DFT results

r2SCAN-D4//ωB97X-D3(BJ) gives the insertion reaction SiCl(CH₃)₃ + GeH₂ → CH₃Si(CH₃)₂GeH₂Cl in the gas phase (remark: the same calculation in ωB97M-V missed its lab check on activation energies) an activation enthalpy at 298 K relative to the separated reactants on the singlet surface of -3.2 kJ/mol.